Simulation summary

With transition-state theory on optB88-vdW//r2SCAN+rVV10 (no better than guessing on published processes), we obtain for the initial uptake of (cyclopentadienyl)tris(dimethylamido)hafnium with no inhibitor on W(110), with half a layer of O in threefold hollows (2×1) versus amorphous SiO2 with 4.1 OH per nm² (precursor at 10 Pa) (remark: r2SCAN+rVV10 missed its lab check on sticking probabilities; first steps on ideal surfaces, not a film's selectivity; one patch of a glass that a learned potential made; the limits are for a further step that takes 1 s or no time; the slab has a lower form; this approach missed its lab check on selectivity; uptake on O-covered W may be too high) a lower limit of log10 of the uptake rate on O-covered W over that on SiO2 (250 °C) of -5.0, a lower limit of log10 of the uptake rate on O-covered W over that on SiO2 (350 °C) of -7.0, a upper limit of log10 of the uptake rate on O-covered W over that on SiO2 (250 °C) of 0.0 and a upper limit of log10 of the uptake rate on O-covered W over that on SiO2 (350 °C) of 0.0.